Crystal, Space group, Theory, Mean interatomic distance between chlorine and its 11 nearest neighbouring atoms [Å]
Rb2HOCl, "P21/m, #11", r²SCAN, 3.400